Calculated properties

At the B3LYP-D4/C-PCM with 12 explicit outer waters level, aqueous [Au(C3H4N2)2(H2O)2]³⁺ (square planar, singlet, ligand bound by 2 ring N, protonated at ring N ×2; ligand, in any protonation state: pyrazole) shows an average distance between Au and the coordinating ring N of the ligand of 1.999 angstrom, a mean bond length ⟨Au–Ow⟩ of 2.007 angstrom, a no. of H-bonds donated to outer H₂O of 6 and a number of solute–outer water hydrogen bonds with the solute as acceptor of 0.00.